First-principles data

[HISS] TaMoFe4 (space group P-3m1): total magnetic moment per atom = 1.78 μB/atom
[r2SCAN] Ba1 Mn1 O6 Pt1 (11-20) surface (space group P312), t_film = 10.2 Å: total magnetic moment per atom = 0.11 μB/atom
[PBEsol] In1 Rh1 U1 (10-10) surface (space group P-62m), t_film = 6.2 Å: total magnetic moment per atom = 0.77 μB/atom
[rev-vdW-DF2] Hf1 S8 Sn1 V2 (space group Pm): total magnetic moment per atom = 0.16 μB/atom
[vdW-DF-cx] MnSb2 (space group Pa-3), (111) surface, 11.2 Å film: total magnetic moment per atom = 0.98 μB/atom
[r2SCAN] CoPd2Ni4 (space group R3m), (11-20) surface, 5.1 Å film: total magnetic moment per atom = 0.85 μB/atom
[LDA] Ba1 Bi1 O6 Rh1 (11-20) surface (space group P312), t_film = 8.1 Å: total magnetic moment per atom = 0.07 μB/atom
[PBEsol] Co4 Rh1 (10-11) surface (space group R-3m), t_film = 8.8 Å: total magnetic moment per atom = 1.49 μB/atom